When CsLaTe$_2$ [#166] is calculated with LDA, the computed E$_g$ (direct) is 1.905 eV.
We ran SCAN+rVV10 on LuInC3N6 [R3] (remark: doubtful: the cell isn't fully relaxed) and found that its volume is 14.2 Å^3/atom.
We ran BEEF-vdW on AgAlSnTe$_2$S$_2$ [#5] and found that its hole effective mass (harmonic mean over directions) is 0.794 m₀ and its formation energy referenced to the I-4 phases of AgAlSnTe$_4$ and AgAlSnS$_4$ is 17.56 meV atom⁻¹.
When KMgCuSe$_2$ [#13] is calculated with MACE-MPA-0 (machine-learned potential), the E$_{form}$ is -0.92 eV atom⁻¹.